Calculated properties

O-covered Ir(111) (0.25 ML, fcc sites, 2×2), surface Ir atom (bonded to 9 Ir, and to Cl of the adsorbate; 1.2 Å below the adsorbate-free surface's top heavy atom) beside intact adsorbed SiMe2Cl2, coverage 0.98 × 10¹⁴ cm⁻²; PBEsol ΔSCF on r2SCAN+rVV10 geometries (remark: its lab check passed, but had no case like this; at best metastable, as a reacted form is lower); Ir 4f7/2 binding energy (referenced to the Fermi level, calibrated to one measured line) 60.34 eV; Ir 4f7/2 BE shift from the substrate signal -0.46 eV